Calculated properties

Within MS0, Hg$_{2}$AuCu (P4/mmm) (remark: doubtful: the cell and its end members may not have kept one structure) is found to have a ΔH$_{mix}$ relative to Au$_{3}$Cu (Pm-3m) and Hg$_{3}$Cu (Pm-3m) of 0.673 meV/atom.